Q: What does rev-vdW-DF2 give for the reaction SiCl4* → SiCl3* + Cl* on Si-terminated NiSi2(111) precovered with 3.5 CH3 per nm² (1.15 nm² cell) (remark: the saddle is mainly another motion than the bond's breaking)?
A: The Si-Cl distance in the transition state (breaking bond) is 2.18 Å, the magnitude of the transition state's imaginary frequency (rigid slab) is 34 cm-1, the net Bader charge on the adsorbate in the transition state is -0.52 e and the zero-point correction to the forward barrier is -0.03 eV.

Task: estimate the rev-vdW-DF2 result for the reaction SiHCl3* → SiHCl2* + Cl* on Si-terminated CoSi2(111) precovered with 2.7 Me-amd per nm² (1.49 nm² cell, Me-amd: N,N'-dimethylacetamidinate) (remark: the layer has a lower arrangement that the search missed; the barrier may be too low, as DFT didn't follow the whole path).
Answer: Si-Cl distance in the transition state (breaking bond) 2.54 Å, magnitude of the transition state's imaginary frequency (rigid slab) 171 cm-1, net Bader charge on the adsorbate in the transition state -0.75 e and zero-point correction to the forward barrier -0.08 eV